Simulation summary

HfNbO₄ (space group C2/m)
functional: G₀W₀@r2SCAN (with r2SCAN's spin-orbit coupling added)
calculated least direct gap by G0W0 with spin-orbit coupling: 1.95 eV
calculated excess of the least direct gap over the band gap by G0W0 with spin-orbit coupling: 0.19 eV

SrSn2Br6 (space group C2/m)
functional: G₀W₀@r2SCAN (with r2SCAN's spin-orbit coupling added)
calculated least direct gap by G0W0 with spin-orbit coupling: 4.39 eV
calculated excess of the least direct gap over the band gap by G0W0 with spin-orbit coupling: 0.15 eV